We ran transition-state theory on HSE06-D3(BJ)//r2SCAN+rVV10 with a ωB97M-V cluster correction on the etch step (*O)SiF3 + CF4(g) → *OCF3 + SiF4(g) (CF4 breaking the last Si-O back bond; once the site has reacted with 2 HF) on α-cristobalite SiO₂(101) surface with 4.9 single silanols/nm² (cell area 1.63 nm²) (remark: r2SCAN+rVV10 missed its lab check on barriers) and found that its log₁₀ of the barrier-crossing rate (s⁻¹ per free site) from the gas phase at 25 °C and 1 Torr is -50.4, its log₁₀ of the barrier-crossing rate (s⁻¹ per free site) from the gas phase at 250 °C and 1 Torr is -28.7, its log₁₀ of the barrier-crossing rate (s⁻¹ per free site) from the gas phase at 600 °C and 1 Torr is -17.0, its base-10 logarithm of the first-order rate constant in s⁻¹ for reaction of the adsorbed reactant at 25 °C is -42.5 and its base-10 logarithm of the first-order rate constant in s⁻¹ for reaction of the adsorbed reactant at 250 °C is -20.0.

We ran ωB97M-V//r2SCAN+rVV10 on Sn(NMe2)4 adsorbed on bare Ge(100), with buckled dimers (p(2×2)) (coverage 0.78 per nm², intact) (remark: the same calculation in r2SCAN+rVV10 missed its lab check; at best metastable, as a reacted form is lower in r2SCAN+rVV10) and found that its energy of adsorption, negative when adsorption is favorable is -2.50 eV.

When one iridium atom on free-standing graphene with a six-atom hole (one ring) whose 6 rim atoms are replaced by oxygen is calculated with r2SCAN+rVV10 (remark: not checked against measurements; assumes that the spin changes freely; a lower state that displaces an atom of the sheet isn't counted), the cross-layer diffusion barrier from the global-minimum site is 1.90 eV.

We ran PBEsol (partly with r2SCAN force constants) + T-matrix and Boltzmann transport on Na on C's site in C [Fd-3m] (charge +1, 2 unpaired electrons, no free-carrier scattering, 1e20 defects/cm³) (remark: the same calculation in r2SCAN missed its lab check on dopants that give free carriers; leaves out scattering by the defect's spin or reorientation; rough, as its spin state depends on the k-points; sensitive to a small gap between the defect's levels) and found that its mean phonon scattering rate at 4 THz due solely to defect-induced IFC changes is 3.1 ns⁻¹, its mean phonon scattering rate at 6 THz due solely to defect-induced IFC changes is 160 ns⁻¹, its mean phonon scattering rate at 8 THz due solely to defect-induced IFC changes is 290 ns⁻¹, its mean phonon scattering rate at 12 THz due solely to defect-induced IFC changes is 62 ns⁻¹, its mean phonon scattering rate at 16 THz due solely to defect-induced IFC changes is 150 ns⁻¹ and its mean phonon scattering rate at 24 THz due solely to defect-induced IFC changes is 120 ns⁻¹.

When Zr on Ge's site in rutile GeO2 [P42/mnm] is calculated with DD-RSH-CAM, the E_ZPL (electron capture, initial charge +1) is 4.34 eV, the lattice reorganization energy λ (e⁻ capture, initial q = +1) is 1.53 eV, the ⟨ħω⟩ (e⁻ capture, initial q = +1) is 59 meV, the Huang–Rhys factor (lower bound) for electron capture in the +1 charge state is 25.8, the classical electron capture barrier ΔE_b (initial charge +1) is 1.28 eV and the vertical emission energy for radiative electron capture by the +1 state is 2.80 eV.

When BaPtAs [P213] (r2SCAN structure) is calculated with r2SCAN + spin-orbit coupling (remark: without dispersion, so weakly bound layers or chains may lie too far apart), the average Fermi velocity is 2.80 ×10⁵ m/s.

We ran a collision-limit estimate on PBE0-D3(BJ) on the gas-phase reaction TaCl4(Me-amd) → TaCl3(Me-amd) + Cl (Me-amd: N,N'-dimethylacetamidinato) (remark: not checked against measurements) and found that its upper-limit estimate of log10(k_∞ / s⁻¹) at T = 200 °C is -24.4, its upper-limit estimate of log10(k_∞ / s⁻¹) at T = 300 °C is -17.1 and its upper-limit estimate of log10(k_∞ / s⁻¹) at T = 400 °C is -12.0.

When silicon-site boron (B(Si)) in beta-Si₃N₄ [P6₃/m, hexagonal] (μ_tot(q = 0) = 1 μB, μ_tot(q = -1) = 0 μB) is calculated with DD-r2SCAN (remark: such values missed their lab check), the E_rel (q = 0, from the q = -1 geometry) is 0.90 eV, the Huang-Rhys parameter for charge state 0, from the relaxed geometry of charge state -1 is 13, the ħω_eff, charge state q = 0, along the 0/-1 configuration coordinate is 58 meV, the E_rel (q = -1, from the q = 0 geometry) is 1.12 eV, the Huang-Rhys parameter for charge state -1, from the relaxed geometry of charge state 0 is 14 and the ħω_eff, charge state q = -1, along the 0/-1 configuration coordinate is 72 meV.

When H_i in a-In-Ga-Zn-O (In:Ga:Zn = 5:1:6) (number of atoms: 162, sample index: 1, Fermi level: CBM, reference: ½H₂) is calculated with HSE06 (relaxed in HSE06) (remark: a learned potential made the glass; the activation energy is too high, to judge by measurements), the E_f + E_m (lowest formation energy, long-range migration barrier), q = +1 is -0.05 eV.

When the gas-phase dissociative ionization e⁻ + AlMe3(SMe2) → AlMe2(SMe2)⁺ + CH3 + 2 e⁻ is calculated with CCSD(T)//ωB97X-D3(BJ) (remark: not checked against measurements), the thermodynamic energy threshold E_thr at 0 K is 8.53 eV.

When Mo at an Ta site in a-Ru₅₀Ta₅₀ (average over sites) is calculated with PBEsol on r2SCAN geometries (remark: not checked against measurements; a learned potential made the glass; only 2 sites gave a value; sites were chosen for an easy hop of the host's atom), the E_bind to an adjacent Ta vacancy (> 0 for attraction) is -0.02 eV and the vacancy exchange barrier with a neighboring Ta vacancy is 1.01 eV.

When F substitutional at the S site of freestanding single-layer 2H-MoS₂ is calculated with r2SCAN+rVV10 (remark: such values missed their lab check), the transition level ε(0/+) measured from the VBM is 0.93 eV, the transition level ε(0/+) measured down from the CBM is 0.84 eV, the ε(+1/0) − E_vac is -5.23 eV, the transition level ε(−/0) measured from the VBM is 2.02 eV, the transition level ε(−/0) measured down from the CBM is -0.25 eV and the ε(0/-1) − E_vac is -4.14 eV.

When IrCl₃* + B* → IrCl₂* + BCl* on Ir(111) is calculated with harmonic transition-state theory on optB88-vdW//rev-vdW-DF2 (remark: the same calculation in rev-vdW-DF2 missed its lab check on barriers; a bond is so stretched that an adsorbate may be little more than its pieces), the base-10 logarithm of the per-site reverse rate constant in s⁻¹ at 300 °C and unit coverages is -1.9.

We ran r2SCAN-D4//PBE0-D3(BJ) on the gas-phase reaction Al(N(CH3)2)3 → Al(N(CH3)2)2 + N(CH3)2 (remark: not checked against measurements) and found that its reaction enthalpy at 298 K is 353.7 kJ mol⁻¹.

When I-atom loss on electron ionization of gaseous IrI₄ (products: IrI₃⁺ + I + 2 e⁻) is calculated with ωB97M-V//ωB97X-D3(BJ) (remark: not checked against measurements; includes a large, rough spin-orbit shift; a ground state's spin is unsure), the thermodynamic energy threshold E_thr at 0 K is 10.07 eV.

When the gas-phase dissociative electron attachment e⁻ + MoCpH(CO) → MoCp(CO)⁻ + H is calculated with B2GP-PLYP-D3(BJ)//ωB97X-D3(BJ) (remark: not checked against measurements; a ground state's spin is unsure), the thermodynamic energy threshold E_thr at 0 K is 2.05 eV.

We ran HSE06//r2SCAN+rVV10 on AlN(0001), with NH2 on three in four of the top Al atoms and NH3 on the rest (remark: the slab has an unscreened polarization field; this level lies at the slab's back; a thin slab's edges, which may be those of its other face) and found that its vacuum-aligned conduction band minimum is -2.40 eV.

When a freestanding GaN thin film with (10-10) orientation and 5 cation layers derived from the wurtzite structure (P63mc) (clean slab) is calculated with PBEsol on r2SCAN+rVV10 geometries (remark: not checked against measurements), the specific surface energy (mean of both faces) is 1.8 J/m^2, the E_rel (ref. bulk WZ, P63mc) is 365.2 meV per cation and the absolute electrostatic potential energy difference between the vacuum regions on either side of the slab is 0.00 eV.

We ran LAK on r2SCAN geometries on an O atom (bonded to 3 In and 1 Ga; 2.78 Å from the defect) at an O vacancy holding two H (charge +2; as one H on metal and a hydroxyl; the missing O was bonded to 3 Ga; nearest metals Ga at 1.6 Å, Ga at 2.1 Å, Ga at 2.7 Å, Ga at 2.9 Å and In at 3.4 Å) in amorphous InGaZnO₄ cooled from the melt at 3 K/ps (remark: such values missed their lab check; a learned potential made the glass; includes a lasting rearrangement of the glass) and found that its ¹⁷O QCC (C_Q) is 2.54 MHz.

We ran DD-RSH-CAM on aluminum-site tungsten (W(Al)) in ScAl₇N₈ [Cm, monoclinic] (alloy with ordered site occupancy, 2a crystallographic site with 4 adjacent nitrogen atoms, 1.91 Å away on average) (remark: spin-orbit coupling matters here, and is left out; less sure for a partly filled d or f shell) and found that its transition level ε(2+/3+) measured from the VBM is 2.14 eV, its transition level ε(2+/3+) measured down from the CBM is 3.88 eV, its transition level ε(+/2+) measured from the VBM is 2.87 eV, its transition level ε(+/2+) measured down from the CBM is 3.14 eV, its transition level ε(0/+) measured from the VBM is 4.22 eV and its transition level ε(0/+) measured down from the CBM is 1.79 eV.

We ran RPBE on the Al adatom on Al/Nb-terminated D022 Al3Nb(112) (ideal cut) (remark: not checked against measurements; uses lower magnetic states in which it wasn't relaxed) and found that its ΔE_f^eff vs. stoichiometric bulk at 300 °C is 0.76 eV.

We ran DLPNO-CCSD(T)/CBS//B3LYP-D4 plus ωB97M-V/SMD solvation with no outer waters on the aqueous complexation of the [Cu(H₂O)₄]⁺ cation by the CH₃S⁻ anion to produce [Cu(CH₃S)(H₂O)₂] + 2 H₂O (ligand, in any protonation state: methanethiolate) (remark: the same calculation in ωB97M-V/SMD missed its lab check; the method's mean absolute error on like measurements is 9.5 log units) and found that its decadic logarithm of the complexation constant at 25 °C is 23.8.

When the reaction RhCp(CO)2* + H* → Rh(CO)2* + CpH* on Rh(111) is calculated with optB88-vdW//rev-vdW-DF2 (remark: this method puts whole depositions too far uphill), the reaction energy relative to isolated adsorbed species, without coadsorbate interactions is -0.14 eV.

We ran PBEsol on r2SCAN+rVV10 geometries on a freestanding ZnO thin film with (0001) orientation and 6 cation layers derived from the wurtzite structure (P63mc) ((2×2) cell, Cl⁻(ads) on the + face, H⁺(ads) on the − face, 2 of each per 36 Å²) (remark: not checked against measurements; rough, as the bare film leaves this phase) and found that its HCl uptake energy of the bare film, normalised to the number of charge pairs placed on its faces (negative if favourable) is -3.320 eV.